Calculations on AuIn$_2$ in Fm$\bar{3}$m with DFT-r2SCAN yield a density of states within about 0.4 eV of the Fermi level of 0.306 states/eV per atom.
With DFT-r2SCAN, we obtain for the Si$_{\mathrm{Ga}}$ defect (site 3 of 4) in Ga$_4$Al$_3$AsSb$_6$ in Cm (1 in 12) a calculated gap between filled and empty levels of 0.000 eV.
With DFT-PBEsol, we obtain for the neutral H$_{\mathrm{i}}$ defect in cadmium monoxide in P6$_3$mc (32-atom cell, O-rich) a defect formation energy of -0.40 eV.
Calculations on a (10$\bar{1}$0) slab of CoNi$_2$Zn in R$\bar{3}$m (5.8 Å film) with DFT (LDA) (remark: doubtful: it includes the strain energy of another functional's geometry) yield a surface energy of 2.74 J/m2.